Calculated properties

crystal; case; functional; remark; core-level Ta 4f7/2 binding energy (from the Fermi level, calibrated to one measured line) [eV]
TaN(100) (cubic, clean, distorted); "surface Ta atom (bonded to 5 N, and to Cl of the adsorbate; level with the adsorbate-free surface's top heavy atom) beside reacted Cl2 (split into 2 × Cl (on Ta)), 0.65 nm⁻² coverage"; r²SCAN ΔSCF on r²SCAN+rVV10 geometries; "its lab check passed, but had no case like this; the thin slab distorts; the surface is metastable, as it has a lower form; the slab is probably too thin, so it may be 0.4 eV off; its calibration, in a metal, may not carry over; other products may be lower"; 24.32